Simulation summary

With PBEsol ΔSCF on r2SCAN+rVV10 geometries, we obtain for an In atom (bonded to 2 C, and to F of the surface) of intact adsorbed InMe3 on fluorinated ($\bar{1}$11) facet of m-HfO$_{2}$ (θ_F = 18.3 nm⁻²) (coverage 0.76 per nm²) (remark: not checked against measurements; the surface is metastable, as it has a lower form; partly dissociated, with a bond stretched by over 18%; at best metastable, as a reacted form is lower; a bond of the surface opens) a ΔBE(In 3d5/2) vs. In bonded to 3 C in InMe3(g) of 1.54 eV.